Calculated properties

| Formula | Space group | System | Theory | Result | measured |
|---|---|---|---|---|---|
| NbGeO4 | I-4m2 | - | LDA | average DOS within approximately ±0.2 eV of the Fermi level 0.384 states/eV per atom | - |
| trigonal Sn3N4 (tin(IV) nitride) | P31c | - | PBEsol | volume 16.9 Å^3/atom | - |
| orthorhombic intermetallic CoPtPdAg | Pmmm | - | EAM (force field) | lowest optical-branch frequency at the BZ center (negative for an imaginary mode) 117.0 1/cm | - |
| monoclinic PbGeSi2O8 | C2 | - | PW91 | m_e* 0.82 mₑ | - |
| monoclinic NaOH | P21/m | +2.25% biaxial strain in the (010) plane, other dimensions held | GW (G0W0@PBE) | calculated lowest direct bandgap 5.708 eV | - |
| In2SeS | P-3m1 | -0.5% biaxial strain in the (0001) plane | PBE+D3(BJ) | harmonic average of the effective mass of holes over crystal directions 0.210 mₑ; strain energy per atom 0.531 meV atom⁻¹; average in-plane stress (tensile positive) -0.422 GPa | - |
| monoclinic Al2Se3 (aluminium selenide) | C2/m | - | PBE | calculated energy band gap 0.74 eV | Al2Se3 (wurtzite, P63mc): band gap 3.1 eV (298 K) |
| rhombohedral Cu6Hg3As4S12 | R3 | +3% uniaxial strain along [0001] | PBEsol | strain energy per atom 4.586 meV atom⁻¹; uniaxial tensile stress (negative in compression) 2.485 GPa | - |
| alpha-GeTe | R3m | +0.75% biaxial strain in the (0001) plane | PET-OMat-S (machine-learned potential) | strain energy per atom 0.611 meV atom⁻¹; average in-plane stress (tensile positive) 0.484 GPa | - |
| Ag2ZnPbS4 | I-42m | +1.2% biaxial strain in the (100) plane | PBE | c lattice constant 12.15 Å; density ρ 5.224 g/cc; nearest-neighbor distance averaged over all atoms 2.450 Å; shortest S–neighbor distance in the first coordination shell 2.380 Å; distance from S to its farthest first-shell neighbor 2.609 Å; ε_⊥ (normal to the (100) plane) -1.774 % | - |
| hexagonal indium aluminum oxide (InAlO3) | P63/mmc | -0.75% biaxial strain in the (0001) plane | LAK | m_e* 0.30 mₑ | - |
| hexagonal Al2NP | P-6m2 | - | HSE06 | calculated energy band gap 1.18 eV | - |